Calculated properties

Compound  Space group  System  Functional  Remark  Result
monoclinic HfO2  P21/c  Sc on Hf's site next to Ti on Hf's site, charge 0, spin 1/2, about C1 symmetry, nucleus: O with 3 Hf at 2.05 to 2.20 Å, 2.6 Å from the atom with the most spin  DD-PBE0 on HSE06 geometries  a lower, rearranged state exists  ¹⁷O hyperfine coupling (Axx + Ayy + Azz)/3 -16.6 MHz; anisotropic ¹⁷O hyperfine coupling constant b (A∥ = a + 2b) -15.8 MHz; quadrupolar coupling constant χ of oxygen-17 -2.02 MHz; site spin magnetisation (Voronoi-cell integration) 0.092 electrons
β-Ga2O3  C2/m  Fe on Ga's site next to S on O's site, charge 0, spin 5/2, on the O site with 3 Ga at a mean 1.91 Å and the Ga site with 6 O at a mean 2.00 Å, about C1 symmetry, nucleus: O with 3 Ga at 1.86 to 2.10 Å and 1 Fe at 2.15 Å, 2.15 Å from the atom with the most spin  HSE06 hybrid DFT  -  ¹⁷O hyperfine coupling (Axx + Ayy + Azz)/3 -10.3 MHz; anisotropic ¹⁷O hyperfine coupling constant b (A∥ = a + 2b) -2.55 MHz; quadrupolar coupling constant χ of oxygen-17 -2.28 MHz; asymmetry of the EFG tensor 0.32; site spin magnetisation (Voronoi-cell integration) 0.072 electrons; spin-up minus spin-down s occupation in the atom's PAW sphere 0.006 electrons
low quartz (silica)  -  V_Si-S_O complex, charge +1, spin 1/2, about C1 symmetry, nucleus: O with 1 S at 1.57 Å and 1 Si at 1.66 Å, 1.57 Å from the atom with the most spin  HSE06 hybrid DFT  this charge is never the stable one  ¹⁷O hyperfine coupling (Axx + Ayy + Azz)/3 -0.97 MHz; anisotropic ¹⁷O hyperfine coupling constant b (A∥ = a + 2b) -11.0 MHz; quadrupolar coupling constant χ of oxygen-17 -8.98 MHz; asymmetry of the EFG tensor 0.33; site spin magnetisation (Voronoi-cell integration) 0.059 electrons; PAW-sphere p spin population of the atom 0.039 electrons
sapphire (aluminum oxide)  -  Ag_i center, charge 0, spin 1/2, about C3 symmetry, nucleus: O with 4 Al at 1.92 to 2.11 Å and 1 Ag at 2.27 Å, 4.03 Å from the atom with the most spin, mean of 3 alike  r²SCAN on HSE06 geometries  this charge is never the stable one; in a test radical the isotropic part was over 25% off the all-electron value  ¹⁷O hyperfine coupling (Axx + Ayy + Azz)/3 -7.04 MHz; anisotropic ¹⁷O hyperfine coupling constant b (A∥ = a + 2b) -1.24 MHz
HfZrO4  Pc  Cr on Hf's site, polar orthorhombic phase, Hf and Zr in alternate (001) planes, charge -1, spin 3/2, about C1 symmetry, nucleus: O with 2 Zr at 2.08 to 2.21 Å, 1 Cr at 2.21 Å and 1 Hf at 2.24 Å, 2.21 Å from the atom with the most spin  r²SCAN on HSE06 geometries  in a test radical the isotropic part was over 25% off the all-electron value  ¹⁷O hyperfine coupling (Axx + Ayy + Azz)/3 -3.84 MHz; anisotropic ¹⁷O hyperfine coupling constant b (A∥ = a + 2b) -0.84 MHz
rocksalt magnesium oxide  -  Hg_Mg center, charge +2, spin 1, about Oh symmetry, nucleus: O with 5 Mg at 2.13 to 2.16 Å and 1 Hg at 2.15 Å, 2.15 Å from the atom with the most spin, mean of 6 alike  DD-PBE0 on HSE06 geometries  -  ¹⁷O hyperfine coupling (Axx + Ayy + Azz)/3 -20.5 MHz; anisotropic ¹⁷O hyperfine coupling constant b (A∥ = a + 2b) -21.9 MHz; quadrupolar coupling constant χ of oxygen-17 -7.45 MHz; site spin magnetisation (Voronoi-cell integration) 0.249 electrons
wurtzite zinc oxide  P63mc  Al_Zn-Ag_Zn complex, charge +1, spin 1/2, about C1 symmetry, nucleus: O with 3 Zn at 1.94 to 1.99 Å and 1 Ag at 2.13 Å, 2.13 Å from the atom with the most spin  DD-PBE0 on HSE06 geometries  -  ¹⁷O hyperfine coupling (Axx + Ayy + Azz)/3 -12.8 MHz; anisotropic ¹⁷O hyperfine coupling constant b (A∥ = a + 2b) -16.9 MHz; quadrupolar coupling constant χ of oxygen-17 -1.36 MHz; site spin magnetisation (Voronoi-cell integration) 0.098 electrons
baddeleyite (zirconium dioxide)  -  Y_Zr-N_O complex, charge +1, spin 1/2, on the O site with 3 Zr at a mean 2.09 Å, about C1 symmetry, nucleus: O with 3 Zr at 2.08 to 2.17 Å, 2.63 Å from the atom with the most spin  PBEsol on HSE06 geometries  -  ¹⁷O hyperfine coupling (Axx + Ayy + Azz)/3 -3.80 MHz; anisotropic ¹⁷O hyperfine coupling constant b (A∥ = a + 2b) -6.03 MHz; quadrupolar coupling constant χ of oxygen-17 0.47 MHz; site spin magnetisation (Voronoi-cell integration) 0.040 electrons